formula & system & functional & remark & result \\
\hline
InSb (F-43m) with B on 3.12% of the In sites (4.5×10²⁰ cm⁻³) & periodic array of neutral dopants, at the undoped r2SCAN+rVV10 lattice, no spin-orbit coupling & HSE06 on r²SCAN geometries & not checked against measurements & zone-folding-corrected conduction-band group velocity relative to the undoped band's, at the Fermi level that one electron per dopant would give 0.98; Bloch character of the unfolded conduction band at the filling level for one electron per dopant atom 93 %; boron admixture in the conduction band at the level reached if each dopant gave one electron 3.3 %; projection of the pristine host conduction band onto the atom the dopant replaces, at the Fermi energy assuming one electron per dopant 1.7 % \\
heavily doped AlSb (F-43m) with 3.12% substitution of Al by Be ([Be] = 5.4×10²⁰ cm⁻³) & ordered doping with neutral centers, lattice parameters constrained to undoped r2SCAN+rVV10 values, excluding spin-orbit coupling & TASK on r²SCAN geometries & not checked against measurements & relative band velocity at E$_F$ (doped/undoped, with the dopant-array band-folding correction) 1; spectral weight of the unfolded band at the Fermi surface 98 %; Be character of the band at the Fermi surface 0.7 %; host band weight on the substitution site before doping (at the Fermi surface) 0.4 % \\
Br-doped SnO$_2$ (P42/mnm, 1.04% of O sites substituted, 5.7×10²⁰ cm⁻³) & neutral dopants in a periodic supercell, undoped r2SCAN lattice parameters, C$_{2v}$ site symmetry, without SOC & LAK on r²SCAN geometries & not checked against measurements; another form is close in energy, and other methods may prefer it & relative band velocity at E$_F$ (doped/undoped, with the dopant-array band-folding correction) 0.99; spectral weight of the unfolded band at the Fermi surface 97 %; Br character of the band at the Fermi surface 0.7 %; host band weight on the substitution site before doping (at the Fermi surface) 0.4 % \\
GaP (space group F-43m) doped with Ge to 1.5×10²¹ cm⁻³ (6.25% substitution of P) & regularly spaced neutral dopants, constrained to the pristine r2SCAN cell, no SO coupling & LAK on r²SCAN geometries & not checked against measurements; the mass is rough, as the band is strongly mixed & relative band velocity at E$_F$ (doped/undoped, with the dopant-array band-folding correction) 1.02 \\
heavily doped GaSb (F-43m) with 3.12% substitution of Ga by Cd ([Cd] = 5.5×10²⁰ cm⁻³) & ordered doping with neutral centers, lattice parameters constrained to undoped r2SCAN+rVV10 values, excluding spin-orbit coupling & LAK on r²SCAN geometries & not checked against measurements & relative band velocity at E$_F$ (doped/undoped, with the dopant-array band-folding correction) 0.99; spectral weight of the unfolded band at the Fermi surface 90 %; Cd character of the band at the Fermi surface 2.5 %; host band weight on the substitution site before doping (at the Fermi surface) 0.8 % \\
Zn$_2$SnO$_4$ (P$_{4122}$) doped with 3.1×10^21 cm^-3 Ti on Sn sites (25% substitution) & regularly spaced neutral dopants, constrained to the pristine r2SCAN cell, no SO coupling & TASK on r²SCAN geometries & not checked against measurements & zone-folding-corrected conduction-band group velocity relative to the undoped band's, at the Fermi level that one electron per dopant would give 0.93; Bloch character of the unfolded conduction band at the filling level for one electron per dopant atom 80 %; titanium admixture in the conduction band at the level reached if each dopant gave one electron 7.0 %; projection of the pristine host conduction band onto the atom the dopant replaces, at the Fermi energy assuming one electron per dopant 6.4 % \\
heavily doped InAs (F-43m) with 3.12% substitution of In by Ca ([Ca] = 5.6×10²⁰ cm⁻³) & ordered doping with neutral centers, lattice parameters constrained to undoped r2SCAN+rVV10 values, excluding spin-orbit coupling & HSE06 on r²SCAN geometries & not checked against measurements & relative band velocity at E$_F$ (doped/undoped, with the dopant-array band-folding correction) 0.89; spectral weight of the unfolded band at the Fermi surface 93 %; Ca character of the band at the Fermi surface 1.7 %; host band weight on the substitution site before doping (at the Fermi surface) 0.8 % \\
heavily doped InSb (F-43m) with 3.12% substitution of In by Al ([Al] = 4.5×10²⁰ cm⁻³) & ordered doping with neutral centers, lattice parameters constrained to undoped r2SCAN+rVV10 values, excluding spin-orbit coupling & HSE06 on r²SCAN geometries & not checked against measurements & zone-folding-corrected conduction-band group velocity relative to the undoped band's, at the Fermi level that one electron per dopant would give 0.99; Bloch character of the unfolded conduction band at the filling level for one electron per dopant atom 99 %; aluminum admixture in the conduction band at the level reached if each dopant gave one electron 1.0 %; projection of the pristine host conduction band onto the atom the dopant replaces, at the Fermi energy assuming one electron per dopant 1.7 % \\
Br-doped cubic ZnS (F-43m) with 3.12% of the S sites substituted (8.0×10²⁰ cm⁻³) & regularly spaced neutral dopants, constrained to the pristine r2SCAN cell, no SO coupling & HSE06 on r²SCAN geometries & not checked against measurements & relative band velocity at E$_F$ (doped/undoped, with the dopant-array band-folding correction) 1.01; spectral weight of the unfolded band at the Fermi surface 97 %; Br character of the band at the Fermi surface 1.7 %; host band weight on the substitution site before doping (at the Fermi surface) 1.8 % \\
γ-polytype InSe (R3m) where Si occupies 2% of the In sites, dopant density 3.4 × 10²⁰ cm⁻³ & bulk, neutral dopants in a periodic supercell, site with 3 Se and 1 In neighbors below the layer midplane (along z), pristine r2SCAN+rVV10 lattice constants, 3m site symmetry, SOC neglected & r²SCAN on r²SCAN+rVV10 geometries & not checked against measurements; another form is close in energy, and other methods may prefer it & relative band velocity at E$_F$ (doped/undoped, with the dopant-array band-folding correction) 0.93; spectral weight of the unfolded band at the Fermi surface 92 %; Si character of the band at the Fermi surface 3.5 %; host band weight on the substitution site before doping (at the Fermi surface) 1.5 % \\
In$_2$O$_3$:Se (Ia-3, [Se] = 9.5×10²⁰ cm⁻³, 2.08% of O sites) & regularly spaced neutral dopants, constrained to the pristine r2SCAN cell, no SO coupling & HSE06 on r²SCAN geometries & not checked against measurements & zone-folding-corrected conduction-band group velocity relative to the undoped band's, at the Fermi level that one electron per dopant would give 1; Bloch character of the unfolded conduction band at the filling level for one electron per dopant atom 96 %; selenium admixture in the conduction band at the level reached if each dopant gave one electron 1.5 %; projection of the pristine host conduction band onto the atom the dopant replaces, at the Fermi energy assuming one electron per dopant 1.0 % \\
β-Ga$_2$O$_3$:As (C2/m) with [As] = 3.2×10²¹ cm⁻³ (8.33% of the Ga sites) & periodically repeated neutral dopants, site with 6 O neighbors and point symmetry m, r2SCAN lattice constants of the pristine host, no SOC & HSE06 on r²SCAN geometries & not checked against measurements & zone-folding-corrected conduction-band group velocity relative to the undoped band's, at the Fermi level that one electron per dopant would give 0.93; Bloch character of the unfolded conduction band at the filling level for one electron per dopant atom 79 %; arsenic admixture in the conduction band at the level reached if each dopant gave one electron 4.7 %; projection of the pristine host conduction band onto the atom the dopant replaces, at the Fermi energy assuming one electron per dopant 4.1 % \\
Mg-doped 4H-SiC (P6₃mc, 1.56% of C sites substituted, 7.6×10²⁰ cm⁻³) & neutral dopants in a periodic supercell, hexagonal site with 4 Si neighbours, lattice fixed at the undoped host's r2SCAN values, site symmetry m, without spin-orbit coupling & HSE06 on r²SCAN geometries & not checked against measurements; another form is close in energy, and other methods may prefer it & band velocity relative to the undoped band's, corrected for the dopant array's band folding, valence band, at the level one hole per dopant would reach 0.86; spectral weight retained by the unfolded valence band at the level one hole per dopant would reach 80 %; Mg share of the valence band at the Fermi level for one hole per dopant 0.5 %; valence-band character on the replaced host atom in the undoped crystal at the one-hole-per-dopant Fermi level 1.2 % \\
rutile GeO2 (P42/mnm) with H on 2.08% of the O sites (1.5×10²¹ cm⁻³) & periodic array of neutral dopants, at the undoped r2SCAN lattice, no spin-orbit coupling & LAK on r²SCAN geometries & not checked against measurements; the mass is rough, as the band is strongly mixed & relative band velocity at E$_F$ (doped/undoped, with the dopant-array band-folding correction) 0.59 \\
InP (space group F-43m) doped with Ga to 1.2×10²¹ cm⁻³ (6.25% substitution of In) & ordered doping with neutral centers, lattice parameters constrained to undoped r2SCAN+rVV10 values, excluding spin-orbit coupling & TASK on r²SCAN geometries & not checked against measurements & zone-folding-corrected conduction-band group velocity relative to the undoped band's, at the Fermi level that one electron per dopant would give 1; Bloch character of the unfolded conduction band at the filling level for one electron per dopant atom 95 %; gallium admixture in the conduction band at the level reached if each dopant gave one electron 5.7 %; projection of the pristine host conduction band onto the atom the dopant replaces, at the Fermi energy assuming one electron per dopant 3.3 % \\
heavily doped ZnSe (F-43m) with 3.12% substitution of Se by P ([P] = 6.9×10²⁰ cm⁻³) & regularly spaced neutral dopants, constrained to the pristine r2SCAN cell, no SO coupling & r²SCAN & not checked against measurements & relative band velocity at E$_F$ (doped/undoped, with the dopant-array band-folding correction) 0.98; spectral weight of the unfolded band at the Fermi surface 78 %; P character of the band at the Fermi surface 11 %; host band weight on the substitution site before doping (at the Fermi surface) 2.4 % \\
cadmium-doped GaAlAs$_2$ (P-4m2) with [Cd_Al] = 1.4×10²¹ cm⁻³ (12.5% of that sublattice) & ordered alloy phase, periodic dopants in the neutral charge state, undoped r2SCAN lattice vectors, spin-orbit effects omitted & r²SCAN & not checked against measurements; the mass is rough, as the band is strongly mixed & relative band velocity at E$_F$ (doped/undoped, with the dopant-array band-folding correction) 0.95 \\
Br_S-doped HfS$_2$ (P-3m1) at 1.04% site fraction, 3.1×10²⁰ Br/cm³ & bulk layered structure, periodically repeated neutral impurities, r2SCAN+rVV10 lattice of the pure host, spin-orbit coupling not included & r²SCAN on r²SCAN+rVV10 geometries & not checked against measurements & relative band velocity at E$_F$ (doped/undoped, with the dopant-array band-folding correction) 0.97; spectral weight of the unfolded band at the Fermi surface 80 %; Br character of the band at the Fermi surface 0.2 %; host band weight on the substitution site before doping (at the Fermi surface) 0.2 % \\
hexagonal 2H-MoS$_2$ (P63/mmc) with Mo sites 4.17% occupied by Re (7.7×10²⁰ dopants/cm³) & bulk layered structure, periodically repeated neutral impurities, r2SCAN+rVV10 lattice of the pure host, spin-orbit coupling not included & r²SCAN on r²SCAN+rVV10 geometries & not checked against measurements & relative band velocity at E$_F$ (doped/undoped, with the dopant-array band-folding correction) 1.01; spectral weight of the unfolded band at the Fermi surface 89 %; Re character of the band at the Fermi surface 3.1 %; host band weight on the substitution site before doping (at the Fermi surface) 2.9 % \\
hexagonal 2H-MoS$_2$ (P63/mmc) with S sites 2.08% occupied by N (7.7×10²⁰ dopants/cm³) & bulk layered structure, periodically repeated neutral impurities, r2SCAN+rVV10 lattice of the pure host, spin-orbit coupling not included & r²SCAN on r²SCAN+rVV10 geometries & not checked against measurements; the mass is rough, as the band is strongly mixed & relative band velocity at E$_F$ (doped/undoped, with the dopant-array band-folding correction) 0.86 \\
tantalum-doped Zn$_2$SnO$_4$ (P$_{4122}$) with Ta substituting on 6.25% of Sn sites (7.7×10²⁰ cm⁻³) & regularly spaced neutral dopants, constrained to the pristine r2SCAN cell, no SO coupling & LAK on r²SCAN geometries & not checked against measurements & relative band velocity at E$_F$ (doped/undoped, with the dopant-array band-folding correction) 0.98; spectral weight of the unfolded band at the Fermi surface 98 %; Ta character of the band at the Fermi surface 0.6 %; host band weight on the substitution site before doping (at the Fermi surface) 1.4 % \\
bulk ZnO (P63mc) in which vanadium occupies 2.78% of the zinc positions (impurity density 1.2×10²¹ cm⁻³) & regularly spaced neutral dopants, constrained to the pristine r2SCAN cell, no SO coupling & LAK on r²SCAN geometries & not checked against measurements & relative band velocity at E$_F$ (doped/undoped, with the dopant-array band-folding correction) 0.98; spectral weight of the unfolded band at the Fermi surface 96 %; V character of the band at the Fermi surface 2.7 %; host band weight on the substitution site before doping (at the Fermi surface) 1.2 % \\
cubic BN (F-43m) containing 5.3×10²¹ cm⁻³ substitutional Ge on B sites (6.25% site fraction) & regularly spaced neutral dopants, constrained to the pristine r2SCAN cell, no SO coupling & LAK on r²SCAN geometries & not checked against measurements & relative band velocity at E$_F$ (doped/undoped, with the dopant-array band-folding correction) 1.01; spectral weight of the unfolded band at the Fermi surface 93 %; Ge character of the band at the Fermi surface 14 %; host band weight on the substitution site before doping (at the Fermi surface) 4.2 % \\
InGaZnO$_4$ in the R3m structure with 25% Pb occupancy of the Zn positions (dopant density 3.1×10²¹ cm⁻³) & Ga and Zn on separate crystal planes, periodically arranged neutral dopants, cell fixed to the undoped r2SCAN one, site point group m, spin-orbit interaction omitted & HSE06 on r²SCAN geometries & not checked against measurements; the host is distorted throughout the cell & zone-folding-corrected conduction-band group velocity relative to the undoped band's, at the Fermi level that one electron per dopant would give 0.85; Bloch character of the unfolded conduction band at the filling level for one electron per dopant atom 64 %; lead admixture in the conduction band at the level reached if each dopant gave one electron 8.5 %; projection of the pristine host conduction band onto the atom the dopant replaces, at the Fermi energy assuming one electron per dopant 2.0 % \\